Simulation summary

Crystal  Symmetry  Method  ΔEf [eV atom⁻¹]
hexagonal Sn3Ge3P8  P-6  r2SCAN  0.10